Simulation summary

crystal	symmetry	case	theory	remark	result
In2GaAl2P5	Cm	(010) surface, 4.0 Å film	r²SCAN	doubtful: it includes the strain energy of another functional's geometry	surface formation energy 0.69 J/m2
CoTiZrSi$_2$	No. 119	Ta incorporated on the Ti sublattice, 20% Ta	PBEsol	-	DOS near E$_F$ (about ±0.4 eV) 0.853 states/eV per atom; near-E$_F$ spin polarization 16.74 %; total magnetic moment per cell 5.513 Bohr magnetons; maximum atom-resolved spin moment 0.746 Bohr magnetons